Calculated properties

LiAc4AgO8 (lithium actinium silver oxide) (space group Cmmm, #65); r2SCAN shifted to the HSE06 gap; refractive index n along [100] at λ = 589 nm: 2.38; refractive index n along [010] at λ = 589 nm: 2.10; refractive index n in the crystallographic c direction at λ = 589 nm: 2.38
TlAuS (thallium gold sulfide) (space group Pmma, #51); r2SCAN+rVV10 shifted to the HSE06 gap; refractive index n along [100] at λ = 589 nm: 3.68; refractive index n along [010] at λ = 589 nm: 3.93; refractive index n in the crystallographic c direction at λ = 589 nm: 4.16
Er2SiO4Se (space group Pbcm, #57); r2SCAN shifted to the HSE06 gap; refractive index n along [100] at λ = 589 nm: 2.25; refractive index n along [010] at λ = 589 nm: 2.25; refractive index n in the crystallographic c direction at λ = 589 nm: 2.21
Sr2FeO3 (strontium iron oxide) (space group Immm, #71); r2SCAN+U shifted to the HSE06 gap; refractive index n along [100] at λ = 589 nm: 2.23; refractive index n along [010] at λ = 589 nm: 2.05; refractive index n in the crystallographic c direction at λ = 589 nm: 2.03
ErOBr (space group P4/nmm); r2SCAN+rVV10 shifted to the HSE06 gap; n_o(589 nm): 2.05; refractive index n in the crystallographic c direction at λ = 589 nm: 1.95
Ba2NBr (space group R3m, #160); r2SCAN+rVV10 shifted to the HSE06 gap; n_o(589 nm): 2.44; refractive index n in the crystallographic c direction at λ = 589 nm: 2.43
Na2BaTiSe4 (sodium barium titanium selenide) (space group I-42m, #121); r2SCAN+rVV10 shifted to the HSE06 gap; n_o(589 nm): 2.48; refractive index n in the crystallographic c direction at λ = 589 nm: 2.47
NaBiCd2F8 (space group I4/mmm); r2SCAN shifted to the HSE06 gap with spin–orbit coupling; n_o(589 nm): 1.67; refractive index n in the crystallographic c direction at λ = 589 nm: 1.69